Q: What does PBEsol give for Se4Sn3(110) (C2/m) (11.5 Å thick film)?
A: The workfunction is 4.81 eV.

Task: estimate the PBEsol result for WPt8 (I4/mmm).
Answer: elastic stiffness constant C33 396.4 GPa, elastic stiffness constant C44 123.5 GPa, Poisson's ratio (Hill) 0.351, speed of sound (longitudinal, polycrystalline) 4.457 km/s, vt (polycrystal) 2.136 km/s and elastic-constant Debye temperature TD 289.8 K